Calculated properties

underdense amorphous InGaZnO4 of density 5.24 g/cm³, O atom (bonded to 1 In, 1 Ga and 1 Zn; 3.12 Å from the defect) at an O vacancy (charge 0; the missing O was bonded to 2 In, 1 Ga and 1 Zn; nearest metals Ga at 1.6 Å, Zn at 1.7 Å, In at 2.5 Å, In at 3.2 Å and Ga at 3.8 Å)
functional: HSE06 on r2SCAN geometries
remark: such values missed their lab check; a learned potential made the glass
C_Q(¹⁷O): 5.36 MHz

amorphous In-Ga-Zn-O (In:Ga:Zn = 1:1:2), O atom (bonded to 1 In and 3 Zn; 3.07 Å from the defect) at interstitial H (charge -1; as a hydroxyl; nearest metals Zn at 2.3 Å, Zn at 2.4 Å, In at 2.5 Å, Ga at 2.6 Å and Ga at 2.8 Å)
functional: r2SCAN
remark: such values missed their lab check; a learned potential made the glass; it may ionize in a larger cell; metals trap two of the electrons, and in HSE06 such forms are almost never as stable as charge +1
C_Q(¹⁷O): 1.94 MHz
EFG asymmetry parameter η: 0.41

a-InZnO (In:Zn = 1:5), O atom (bonded to 1 In and 3 Zn; 2.60 Å from the defect) at interstitial H (charge -1; as a hydroxyl; nearest metals Zn at 2.3 Å, Zn at 2.3 Å, In at 2.5 Å, Zn at 2.6 Å and Zn at 2.6 Å)
functional: LAK on r2SCAN geometries
remark: such values missed their lab check; a learned potential made the glass; it may ionize in a larger cell; metals trap two of the electrons, and in HSE06 such forms are almost never as stable as charge +1; includes a lasting rearrangement of the glass; the sign means little, as η is near 1
C_Q(¹⁷O): -2.68 MHz

amorphous In-Ga-Zn-O (In:Ga:Zn = 2:3:1), O atom (bonded to 2 In, 1 Ga and 1 Zn at 1.86 to 2.39 Å), quenched structure 1, no defects
functional: r2SCAN with semicore states
remark: such values missed their lab check; a learned potential made the glass; the sign means little, as η is near 1
C_Q(¹⁷O): -2.80 MHz

a-GaZnO (Ga:Zn = 1:1), O atom (bonded to 1 Ga and 3 Zn at 1.84 to 2.14 Å), quenched structure 2, no defects
functional: r2SCAN
remark: such values missed their lab check; a learned potential made the glass
C_Q(¹⁷O): 2.49 MHz
EFG asymmetry parameter η: 0.79

amorphous In-Zn oxide (In:Zn = 5:1), O atom (bonded to 3 In; to 4 In without the defect; 1.83 Å from the defect) at an O vacancy (charge +2; the missing O was bonded to 4 In; nearest metals In at 2.1 Å, In at 2.2 Å, In at 2.3 Å, In at 2.3 Å and In at 3.4 Å)
functional: LAK on r2SCAN geometries
remark: such values missed their lab check; a learned potential made the glass; includes a lasting rearrangement of the glass
C_Q(¹⁷O): 4.23 MHz

amorphous In-Ga-Zn-O (In:Ga:Zn = 3:1:1), O atom (bonded to 2 In and 2 Ga at 1.83 to 2.38 Å), quenched structure 1, no defects
functional: HSE06 on r2SCAN geometries
remark: such values missed their lab check; a learned potential made the glass
C_Q(¹⁷O): 2.16 MHz

amorphous In-Ga-Zn-O (In:Ga:Zn = 3:1:2), O atom (bonded to 2 In and 2 Zn at 2.01 to 2.31 Å), quenched structure 6, no defects
functional: r2SCAN with semicore states
remark: such values missed their lab check; a learned potential made the glass
C_Q(¹⁷O): -2.50 MHz

amorphous In-Ga-Zn-O (In:Ga:Zn = 10:1:1), O atom (bonded to 3 In and 1 Zn; to 2 In and 1 Zn without the defect; 3.29 Å from the defect) at an O vacancy holding one H (charge +1; as H on metal; the missing O was bonded to 3 In and 1 Zn; nearest metals In at 2.1 Å, In at 2.2 Å, Zn at 2.4 Å, In at 2.8 Å and In at 3.4 Å)
functional: LAK on r2SCAN geometries
remark: such values missed their lab check; a learned potential made the glass
C_Q(¹⁷O): 2.85 MHz

a-InGaO (In:Ga = 3:1), O atom (bonded to 4 In at 2.11 to 2.60 Å), quenched structure 2, no defects
functional: LAK on r2SCAN geometries
remark: such values missed their lab check; a learned potential made the glass
C_Q(¹⁷O): 2.35 MHz

amorphous In2O3 (a-In2O3), O atom (bonded to 4 In at 2.07 to 2.47 Å), quenched structure 1, no defects
functional: r2SCAN with semicore states
remark: such values missed their lab check; a learned potential made the glass
C_Q(¹⁷O): 5.55 MHz

a-GaZnO (Ga:Zn = 1:5), O atom (bonded to 2 Ga and 2 Zn; 3.05 Å from the defect) at an O vacancy holding one H (charge -1; as H on metal; the missing O was bonded to 1 Ga and 3 Zn; nearest metals Zn at 1.4 Å, Zn at 1.9 Å, Zn at 2.0 Å, Ga at 2.3 Å and Zn at 3.3 Å)
functional: HSE06 on r2SCAN geometries
remark: such values missed their lab check; a learned potential made the glass; it may ionize in a larger cell; metals trap two of the electrons, and in HSE06 such forms are almost never as stable as charge +1
C_Q(¹⁷O): 2.93 MHz

amorphous In-Ga-Zn-O (In:Ga:Zn = 1:1:4), O atom (bonded to 1 In, 1 Ga and 2 Zn; 3.69 Å from the defect) at interstitial H (charge -1; as a hydroxyl; nearest metals Zn at 2.3 Å, In at 2.6 Å, Ga at 2.7 Å, In at 2.8 Å and Ga at 2.8 Å)
functional: r2SCAN
remark: such values missed their lab check; a learned potential made the glass; it may ionize in a larger cell; metals trap two of the electrons, and in HSE06 such forms are almost never as stable as charge +1
C_Q(¹⁷O): -1.80 MHz
EFG asymmetry parameter η: 0.57